Computed values

amorphous In-Ga-Zn-O (In:Ga:Zn = 3:1:2), O atom (bonded to 1 In and 2 Ga; 2.52 Å from the defect) at interstitial H (charge +1; as a hydroxyl; nearest metals Ga at 2.7 Å, In at 2.8 Å, In at 2.8 Å, In at 2.8 Å and Zn at 2.9 Å); r2SCAN (remark: not checked against measurements; a learned potential made the glass; includes a lasting rearrangement of the glass; without the cell's charged background, about 0.2 eV higher per unit of positive charge; with the core hole its sign may differ); initial-state O 1s core-level shift (CLS) from the mean O binding energy in the defect-free film: 0.56 eV; ΔE_B(O 1s, initial state) with respect to the same site in the defect-free cell: -0.02 eV
amorphous In-Ga-Zn-O (In:Ga:Zn = 5:1:6), O atom (bonded to 1 In, 1 Ga and 1 Zn; 2.96 Å from the defect) at an O vacancy holding one H (charge +1; as H on metal; the missing O was bonded to 1 In, 1 Ga and 1 Zn; nearest metals Ga at 1.8 Å, In at 2.0 Å, Zn at 2.8 Å, In at 3.4 Å and Zn at 3.7 Å); r2SCAN (remark: not checked against measurements; a learned potential made the glass; without the cell's charged background, about 0.2 eV higher per unit of positive charge; with the core hole its sign may differ); initial-state O 1s core-level shift (CLS) from the mean O binding energy in the defect-free film: 0.34 eV; ΔE_B(O 1s, initial state) with respect to the same site in the defect-free cell: 0.21 eV
InGaZnO4 (amorphous, low density, 5.53 g/cm³), O atom (bonded to 1 Ga and 3 Zn; 3.73 Å from the defect) at an O vacancy (charge 0; the missing O was bonded to 2 In and 1 Ga; nearest metals Ga at 1.2 Å, In at 1.8 Å, In at 2.6 Å, Ga at 3.3 Å and Zn at 3.6 Å); r2SCAN (remark: not checked against measurements; a learned potential made the glass; with the core hole its sign may differ); initial-state O 1s core-level shift (CLS) from the mean O binding energy in the defect-free film: -0.28 eV; ΔE_B(O 1s, initial state) with respect to the same site in the defect-free cell: 0.02 eV
amorphous In2O3, O atom (bonded to 4 In; to 3 In without the defect; 3.40 Å from the defect) at an O vacancy holding one H (charge -1; as H on metal; the missing O was bonded to 3 In; nearest metals In at 1.8 Å, In at 1.9 Å, In at 2.2 Å, In at 3.5 Å and In at 3.5 Å); r2SCAN (remark: not checked against measurements; a learned potential made the glass; it may ionize in a larger cell; metals trap two of the electrons, and in HSE06 such forms are almost never as stable as charge +1; without the cell's charged background, about 0.2 eV higher per unit of positive charge; with the core hole its sign may differ); initial-state O 1s core-level shift (CLS) from the mean O binding energy in the defect-free film: 0.06 eV; ΔE_B(O 1s, initial state) with respect to the same site in the defect-free cell: -0.06 eV
amorphous In-Ga-Zn-O (In:Ga:Zn = 10:1:1), O atom (bonded to 3 In; 3.94 Å from the defect) at interstitial H (charge -1; as H on metal; nearest metals In at 1.9 Å, In at 2.2 Å, In at 2.6 Å, In at 3.2 Å and In at 3.3 Å); r2SCAN (remark: not checked against measurements; a learned potential made the glass; usually not the lowest form at this charge; without the cell's charged background, about 0.2 eV higher per unit of positive charge; with the core hole its sign may differ); initial-state O 1s core-level shift (CLS) from the mean O binding energy in the defect-free film: -0.18 eV; ΔE_B(O 1s, initial state) with respect to the same site in the defect-free cell: -0.16 eV
amorphous In-Ga-Zn-O (In:Ga:Zn = 1:3:2), O atom (bonded to 1 In, 1 Ga and 1 Zn; 2.19 Å from the defect) at interstitial H (charge +1; as a hydroxyl; nearest metals Ga at 2.3 Å, Zn at 2.7 Å, In at 2.7 Å, Ga at 2.9 Å and In at 2.9 Å); r2SCAN (remark: not checked against measurements; a learned potential made the glass; without the cell's charged background, about 0.2 eV higher per unit of positive charge; with the core hole its sign may differ); initial-state O 1s core-level shift (CLS) from the mean O binding energy in the defect-free film: -0.09 eV; ΔE_B(O 1s, initial state) with respect to the same site in the defect-free cell: 0.17 eV
In-Zn-O in the amorphous phase (In:Zn at. ratio 2:1), O atom (bonded to 1 In and 3 Zn; 3.36 Å from the defect) at interstitial H (charge -1; as H on metal; nearest metals Zn at 1.6 Å, Zn at 1.7 Å, In at 3.0 Å, Zn at 3.3 Å and In at 3.4 Å); r2SCAN (remark: not checked against measurements; a learned potential made the glass; usually not the lowest form at this charge; without the cell's charged background, about 0.2 eV higher per unit of positive charge; with the core hole its sign may differ); initial-state O 1s core-level shift (CLS) from the mean O binding energy in the defect-free film: -0.25 eV; ΔE_B(O 1s, initial state) with respect to the same site in the defect-free cell: -0.01 eV
amorphous In-Ga-Zn-O (In:Ga:Zn = 1:1:4), O atom (bonded to 2 In and 2 Zn; 2.77 Å from the defect) at an O vacancy (charge 0; the missing O was bonded to 1 In, 1 Ga and 1 Zn; nearest metals Ga at 1.4 Å, In at 1.8 Å, Zn at 2.5 Å, In at 3.5 Å and In at 3.5 Å); r2SCAN (remark: not checked against measurements; a learned potential made the glass; with the core hole its sign may differ); initial-state O 1s core-level shift (CLS) from the mean O binding energy in the defect-free film: 0.45 eV; ΔE_B(O 1s, initial state) with respect to the same site in the defect-free cell: 0.08 eV